Calculated properties

With HSE06 on r2SCAN geometries, we obtain for an O atom (bonded to 1 Ga and 2 Zn; to 1 Ga and 3 Zn without the defect; 1.80 Å from the defect) at an O vacancy holding one H (charge +1; as H on metal; the missing O was bonded to 1 In, 1 Ga and 2 Zn; nearest metals Ga at 1.8 Å, Zn at 1.9 Å, In at 2.4 Å, Zn at 2.6 Å and Ga at 3.6 Å) in amorphous In-Ga-Zn-O (In:Ga:Zn = 1:3:2) (remark: such values missed their lab check; a learned potential made the glass) a ¹⁷O quadrupolar coupling constant C_Q of 4.48 MHz.